Simulation summary

Ag3ClF4 (Cc) by DFT (r2SCAN) => average Bader charge of Ag 1.04 e, average Bader charge of Cl -0.44 e, average Bader charge of F -0.67 e